Computed values

Calculations on a neutral platinum vacancy (next to 1 Pt and 4 Sb) in BaPt2Sb2 [C2/m] (simulation box of 40 atoms) with r²SCAN+SOC yield a density of states within about 0.4 eV of the Fermi energy of 0.467 states/eV per atom.
With HSE06 hybrid DFT, we obtain for a bismuth dopant on a silicon site in Ti3Si [Cmcm] (1 of 8 replaced) (remark: doubtful: the cells may differ in a second way, such as a distortion that only some of them made, so their differences needn't come from the stated change) a density of states within about 0.4 eV of the Fermi energy of 0.527 states/eV per atom.